## La2TeO6 (Fm-3m, #225)
PBE results
formation energy: -2.29 eV/atom

## HfCuSn (P63mc, #186)
PBE results
formation energy: -0.26 eV/atom

## CON2S2 (C2/c)
r2SCAN+D4 results
formation energy: 0.02 eV/atom

## Ba2Lu2S5 (Cmcm)
r2SCAN+rVV10 results
formation energy: -2.37 eV/atom

## LiMgIr2As (Cc)
r2SCAN results
formation energy: -0.39 eV/atom

## AgNbF7 (P1)
r2SCAN results
formation energy: -2.63 eV/atom

## GdAl4C4 (P-3m1, #164)
r2SCAN results
formation energy: -0.23 eV/atom

## RuReO4 (I41md)
r2SCAN results
formation energy: -1.39 eV/atom

## Ag2InGaTe4 (I-4, #82)
r2SCAN results
formation energy: -0.36 eV/atom

## ZnCoSi2O6 (C2/c, #15)
r2SCAN+U results
formation energy: -2.47 eV/atom

## TlBiTe2 (R-3m, #166)
HSE06 results
formation energy: -0.34 eV/atom

## CaLa3Mn3I (R-3m, #166)
PBE results
formation energy: 0.16 eV/atom

## Fe2RhB (Cmcm, #63)
r2SCAN results
formation energy: -0.08 eV/atom

## ZrMoI2Br4 (C2/m, #12)
r2SCAN+U results
formation energy: -1.10 eV/atom

## Pd2RhTe2 (Cmcm, #63), no spin
r2SCAN results
formation energy: -0.28 eV/atom

## NiO (P63/mmc, #194)
r2SCAN+U results
formation energy: -1.15 eV/atom
experiment: NiO (Fm-3m): formation enthalpy -57.5 kcal/mol (298 K)

## CaPm2O4 (Pbam, #55)
r2SCAN results
formation energy: -3.49 eV/atom

## ScMnNi2 (Fm-3m, #225)
r2SCAN results
formation energy: -0.36 eV/atom

## ScNiGa2 (Cmcm, #63)
PBE results
formation energy: -0.64 eV/atom

## BaCoIO6 (P312)
r2SCAN+U results
formation energy: -1.43 eV/atom

## CsNi2Se2 (Cmmm)
r2SCAN results
formation energy: -0.63 eV/atom

## Hg2HfI6 (R-3, #148)
PBE results
formation energy: -0.61 eV/atom

## Bi2ReO6Cl (P-3m1, #164)
r2SCAN+rVV10 results
formation energy: -1.29 eV/atom

## Lu2YH4 (R-3m)
r2SCAN results
formation energy: -0.62 eV/atom